DFT results

formula & space group & case & functional & remark & result \\
\hline
HfSi$_2$ & Cmcm, No. 63 & point defect Cl$_{Si}$, 4c Si position, closest atom Si at 2.58 Å & RPBE & not checked against measurements & relative formation energy of Cl (most stable site = 0) under extreme Hf-rich conditions, at which a native defect forms at no energy cost 0.00 eV; relative formation energy of Cl (most stable site = 0) under extreme Si-rich conditions, at which a native defect forms at no energy cost 0.00 eV; formation energy relative to the most stable Cl site, at the midpoint of the chemical potential range 0.00 eV \\
Al$_8$Mo$_3$ & C2/m, No. 12 & off-center substitutional Cl at the Mo site, the Mo 4i position, monoclinic angle 101° & RPBE & not checked against measurements; may not be converged with the cell's size & relative formation energy of Cl (most stable site = 0) under extreme Al-rich conditions, at which a native defect forms at no energy cost 0.00 eV; relative formation energy of Cl (most stable site = 0) under extreme Mo-rich conditions, at which a native defect forms at no energy cost 0.90 eV; formation energy relative to the most stable Cl site, at the midpoint of the chemical potential range 0.00 eV \\
ScAl & Pm-3m & Cl on Sc's site & RPBE & not checked against measurements; may depend on the cell's size & relative formation energy of Cl (most stable site = 0) under extreme Sc-rich conditions, at which a native defect forms at no energy cost 1.55 eV; relative formation energy of Cl (most stable site = 0) under extreme Al-rich conditions, at which a native defect forms at no energy cost 0.00 eV; formation energy relative to the most stable Cl site, at the midpoint of the chemical potential range 0.70 eV \\
Ni$_5$Al$_3$ & Cmmm, No. 65 & off-center substitutional Cl at the Ni site, Wyckoff 4h Ni site, lattice parameter a smaller than b & r²SCAN & not checked against measurements & relative formation energy of Cl (most stable site = 0) under extreme Ni-rich conditions, at which a native defect forms at no energy cost 0.78 eV; relative formation energy of Cl (most stable site = 0) under extreme Al-rich conditions, at which a native defect forms at no energy cost 0.11 eV; formation energy relative to the most stable Cl site, at the midpoint of the chemical potential range 0.33 eV \\
NiSi2 & Fm-3m & off-center Cl on Si's site & RPBE & not checked against measurements; the real crystal may never be dilute in its defects & relative formation energy of Cl (most stable site = 0) under extreme Ni-rich conditions, at which a native defect forms at no energy cost 0.00 eV; relative formation energy of Cl (most stable site = 0) under extreme Si-rich conditions, at which a native defect forms at no energy cost 0.00 eV; formation energy relative to the most stable Cl site, at the midpoint of the chemical potential range 0.00 eV \\
Os2Al3 & I4/mmm & Cl on Al's site, the 2a Al site & RPBE & not checked against measurements & relative formation energy of Cl (most stable site = 0) under extreme Os-rich conditions, at which a native defect forms at no energy cost 1.42 eV; relative formation energy of Cl (most stable site = 0) under extreme Al-rich conditions, at which a native defect forms at no energy cost 2.50 eV; formation energy relative to the most stable Cl site, at the midpoint of the chemical potential range 1.42 eV \\
W$_5$Si$_3$ & I4/mcm, No. 140 & point defect Cl$_{i}$ & r²SCAN & not checked against measurements; a host atom left its site as it relaxed & relative formation energy of Cl (most stable site = 0) under extreme W-rich conditions, at which a native defect forms at no energy cost 3.47 eV; relative formation energy of Cl (most stable site = 0) under extreme Si-rich conditions, at which a native defect forms at no energy cost 4.05 eV; formation energy relative to the most stable Cl site, at the midpoint of the chemical potential range 3.69 eV \\
Zr4Al3 & P6/mmm & off-center Cl on Al's site & GGA-PBEsol & not checked against measurements; it's magnetic in only some functionals & relative formation energy of Cl (most stable site = 0) under extreme Zr-rich conditions, at which a native defect forms at no energy cost 0.00 eV; relative formation energy of Cl (most stable site = 0) under extreme Al-rich conditions, at which a native defect forms at no energy cost 1.02 eV; formation energy relative to the most stable Cl site, at the midpoint of the chemical potential range 0.00 eV \\
Cu3Al & Pmmn & Cl-for-Al substitution, with the a axis shorter than b & RPBE & not checked against measurements & relative formation energy of Cl (most stable site = 0) under extreme Cu-rich conditions, at which a native defect forms at no energy cost 0.00 eV; relative formation energy of Cl (most stable site = 0) under extreme Al-rich conditions, at which a native defect forms at no energy cost 0.23 eV; formation energy relative to the most stable Cl site, at the midpoint of the chemical potential range 0.00 eV \\
WSi$_2$ & I4/mmm, No. 139 & point defect Cl$_{Si}$ & GGA-PBEsol & not checked against measurements & relative formation energy of Cl (most stable site = 0) under extreme W-rich conditions, at which a native defect forms at no energy cost 0.00 eV; relative formation energy of Cl (most stable site = 0) under extreme Si-rich conditions, at which a native defect forms at no energy cost 2.23 eV; formation energy relative to the most stable Cl site, at the midpoint of the chemical potential range 0.00 eV \\
NbSi2 & P6222 & off-center Cl on Nb's site & RPBE & not checked against measurements & relative formation energy of Cl (most stable site = 0) under extreme Nb-rich conditions, at which a native defect forms at no energy cost 5.04 eV; relative formation energy of Cl (most stable site = 0) under extreme Si-rich conditions, at which a native defect forms at no energy cost 0.00 eV; formation energy relative to the most stable Cl site, at the midpoint of the chemical potential range 1.89 eV \\
LaSi2 & I41/amd & interstitial Cl & RPBE & not checked against measurements & relative formation energy of Cl (most stable site = 0) under extreme La-rich conditions, at which a native defect forms at no energy cost 1.35 eV; relative formation energy of Cl (most stable site = 0) under extreme Si-rich conditions, at which a native defect forms at no energy cost 1.32 eV; formation energy relative to the most stable Cl site, at the midpoint of the chemical potential range 0.79 eV \\
Ru & P63/mmc & interstitial Cl & r²SCAN & not checked against measurements & relative formation energy of Cl (most stable site = 0) 2.97 eV \\
Al2Ti & Cmmm & interstitial Cl, with the a axis shorter than b & GGA-PBEsol & not checked against measurements; a host atom left its site as it relaxed & relative formation energy of Cl (most stable site = 0) under extreme Al-rich conditions, at which a native defect forms at no energy cost 2.36 eV; relative formation energy of Cl (most stable site = 0) under extreme Ti-rich conditions, at which a native defect forms at no energy cost 1.43 eV; formation energy relative to the most stable Cl site, at the midpoint of the chemical potential range 1.63 eV \\
RhSi & Pnma, No. 62 & point defect Cl$_{i}$ & r²SCAN & not checked against measurements; a host atom left its site as it relaxed; may not be converged with the cell's size; may depend on the cell's size & relative formation energy of Cl (most stable site = 0) under extreme Rh-rich conditions, at which a native defect forms at no energy cost 4.60 eV; relative formation energy of Cl (most stable site = 0) under extreme Si-rich conditions, at which a native defect forms at no energy cost 3.18 eV; formation energy relative to the most stable Cl site, at the midpoint of the chemical potential range 3.05 eV \\
Zr2Si & I4/mcm & Cl on Si's site & RPBE & not checked against measurements & relative formation energy of Cl (most stable site = 0) under extreme Zr-rich conditions, at which a native defect forms at no energy cost 0.00 eV; relative formation energy of Cl (most stable site = 0) under extreme Si-rich conditions, at which a native defect forms at no energy cost 0.77 eV; formation energy relative to the most stable Cl site, at the midpoint of the chemical potential range 0.00 eV \\
YSi & Cmcm, No. 63 & point defect Cl$_{i}$ & GGA-PBEsol & not checked against measurements & relative formation energy of Cl (most stable site = 0) under extreme Y-rich conditions, at which a native defect forms at no energy cost 2.85 eV; relative formation energy of Cl (most stable site = 0) under extreme Si-rich conditions, at which a native defect forms at no energy cost 0.31 eV; formation energy relative to the most stable Cl site, at the midpoint of the chemical potential range 1.05 eV \\
Al2Lu & Fd-3m & off-center Cl on Al's site & RPBE & not checked against measurements & relative formation energy of Cl (most stable site = 0) under extreme Al-rich conditions, at which a native defect forms at no energy cost 1.65 eV; relative formation energy of Cl (most stable site = 0) under extreme Lu-rich conditions, at which a native defect forms at no energy cost 0.00 eV; formation energy relative to the most stable Cl site, at the midpoint of the chemical potential range 0.17 eV \\
Al$_3$Y & P6$_3$/mmc, No. 194 & off-center substitutional Cl at the Y site & r²SCAN & not checked against measurements & relative formation energy of Cl (most stable site = 0) under extreme Al-rich conditions, at which a native defect forms at no energy cost 0.00 eV; relative formation energy of Cl (most stable site = 0) under extreme Y-rich conditions, at which a native defect forms at no energy cost 4.44 eV; formation energy relative to the most stable Cl site, at the midpoint of the chemical potential range 2.07 eV \\
CuAl & C2/m, No. 12 & off-center substitutional Cl at the Al site, Al sublattice 2d, lattice parameter β = 125° & GGA-PBEsol & not checked against measurements & relative formation energy of Cl (most stable site = 0) under extreme Cu-rich conditions, at which a native defect forms at no energy cost 0.37 eV; relative formation energy of Cl (most stable site = 0) under extreme Al-rich conditions, at which a native defect forms at no energy cost 1.13 eV; formation energy relative to the most stable Cl site, at the midpoint of the chemical potential range 0.66 eV \\
TiSi2 & Fddd & Cl on Si's site, with a the shortest axis and c the longest & RPBE & not checked against measurements & relative formation energy of Cl (most stable site = 0) under extreme Ti-rich conditions, at which a native defect forms at no energy cost 0.00 eV; relative formation energy of Cl (most stable site = 0) under extreme Si-rich conditions, at which a native defect forms at no energy cost 0.29 eV; formation energy relative to the most stable Cl site, at the midpoint of the chemical potential range 0.00 eV \\
Pd$_2$Al$_3$ & P-3m1, No. 164 & off-center substitutional Cl at the Al site, Al site with multiplicity 1 and Wyckoff letter a & RPBE & not checked against measurements & relative formation energy of Cl (most stable site = 0) under extreme Pd-rich conditions, at which a native defect forms at no energy cost 0.92 eV; relative formation energy of Cl (most stable site = 0) under extreme Al-rich conditions, at which a native defect forms at no energy cost 2.30 eV; formation energy relative to the most stable Cl site, at the midpoint of the chemical potential range 1.57 eV \\
Ni$_2$Si & Pnma, No. 62 & point defect Cl$_{Si}$ & r²SCAN & not checked against measurements & relative formation energy of Cl (most stable site = 0) under extreme Ni-rich conditions, at which a native defect forms at no energy cost 0.00 eV; relative formation energy of Cl (most stable site = 0) under extreme Si-rich conditions, at which a native defect forms at no energy cost 0.58 eV; formation energy relative to the most stable Cl site, at the midpoint of the chemical potential range 0.00 eV \\
OsAl & Pm-3m, No. 221 & point defect Cl$_{Os}$ & GGA-PBEsol & not checked against measurements & relative formation energy of Cl (most stable site = 0) under extreme Os-rich conditions, at which a native defect forms at no energy cost 0.33 eV; relative formation energy of Cl (most stable site = 0) under extreme Al-rich conditions, at which a native defect forms at no energy cost 0.00 eV; formation energy relative to the most stable Cl site, at the midpoint of the chemical potential range 0.00 eV \\